Q: What does PBE0-D3(BJ) on r2SCAN+rVV10 geometries give for the reaction Se-Se + CH3OH → Se-OCH3 + H-Se of one molecule with one Se-Se bond in amorphous GeSe2 (at one 2.36 Å bond picked for a low transition state, with the attacked Se bonded to 1 Ge and 1 Se, and the leaving Se to 1 Se and 1 Ge at an angle of 101° to the bond) (remark: not checked against measurements; a learned potential made the glass)?
A: The energy of the molecular precursor state relative to the gas-phase molecule plus the empty glass is -0.32 eV.

Q: What does PBE0-D3(BJ) on r2SCAN+rVV10 geometries give for the reaction Si-O + HCl → Si-Cl + H-O of one molecule with one Si-O bond in amorphous SiO2 of low density (at one 1.62 Å bond picked for a low transition state, with the attacked Si bonded to 4 O, and the leaving O to 2 Si at an angle of 129° to the bond) (remark: not checked against measurements; the glass is a bond-switching model)?
A: The energy of the molecular precursor state relative to the gas-phase molecule plus the empty glass is -0.35 eV.

Q: What does PBE0-D3(BJ) on r2SCAN+rVV10 geometries give for the reaction Si-O + H2S → Si-SH + H-O of one molecule with one Si-O bond in organosilicate glass (SiCOH) with CH2 as a quarter of its bridges (modelled as Si32C16O48H32) (at one 1.63 Å bond picked as typical, with the attacked Si bonded to 4 O, and the leaving O to 2 Si at an angle of 144° to the bond) (remark: not checked against measurements; the glass is a bond-switching model)?
A: The energy of the molecular precursor state relative to the gas-phase molecule plus the empty glass is -0.52 eV.

Q: What does r2SCAN+rVV10 give for the reaction As-Se + H2 → As-H + H-Se of one molecule with one As-Se bond in As2Se3 in the amorphous state (at one 2.46 Å bond picked as typical, with the attacked As bonded to 3 Se, and the leaving Se to 1 Se and 1 As at an angle of 108° to the bond) (remark: not checked against measurements; a learned potential made the glass)?
A: The energy of the molecular precursor state relative to the gas-phase molecule plus the empty glass is 0.55 eV.